Al$_2$CoNi$_2$ [I4/mmm], (001) surface plane, 7.2 Å thick film
functional: mBEEF
remark: doubtful: it includes the strain energy of another functional's geometry
specific surface energy: 2.22 J/m²

Cu$_2$IrMg$_3$ [P$\bar{3}$m1], (10$\bar{1}$0) surface plane, 3.8 Å thick film
functional: TM
remark: doubtful: it includes the strain energy of another functional's geometry
specific surface energy: 1.49 J/m²

hexagonal lanthanum bromide, (0001) surface plane, 20.0 Å thick film
functional: MACE-MPA-0+D3(BJ) (machine-learned potential)
specific surface energy: 0.46 J/m²

Ca$_2$MgS$_3$ [Immm], (001) surface plane, 11.6 Å thick film
functional: r²SCAN+D3(BJ)
specific surface energy: 1.17 J/m²

Hf$_5$Sb$_2$Sn [I4/mcm], (101) surface plane, 12.5 Å thick film
functional: PBEsol
specific surface energy: 1.41 J/m²

BaZnBiSb [I4/mmm], (100) surface, 9.1 Å film
functional: HSE06
remark: doubtful: it includes the strain energy of another functional's geometry
specific surface energy: 0.43 J/m²

OsAl2 [I4/mmm], (100) surface, 9.5 Å film
functional: SevenNet-0 (machine-learned potential)
specific surface energy: 1.89 J/m²

GaO$_3$Si [P$\bar{3}$1m], (10$\bar{1}$0) surface plane, 8.1 Å thick film
functional: vdW-DF2
remark: doubtful: it includes the strain energy of another functional's geometry
specific surface energy: 1.09 J/m²